DFT results

Crystal & Space group & Case & Functional & Remark & Result \\
\hline
ScYSe$_{2}$O$_{6}$F$_{2}$ & Pm & - & PBEsol & - & electron effective mass 2.36 m_e \\
In$_{3}$Mg$_{5}$Sr$_{2}$ & P$\bar{4}$m2 & neutral indium antisite on the magnesium site (site 1 of 4), 30-atom host supercell, chemical potentials taken from the elemental phases & PBEsol & - & formation energy -0.65 eV \\
Cd$_{6}$SSe$_{3}$Te$_{2}$ & Pm & - & r²SCAN & - & lattice constant a 7.632 Å; lattice constant b 4.406 Å; lattice constant c 10.80 Å \\
ZnAuLaAs$_{2}$ & P3m1 & (11$\bar{2}$0) face, film thickness 6.5 Å & vdW-DF3-opt1 & doubtful: it includes the strain energy of another functional's geometry & surface energy 0.83 J/m2 \\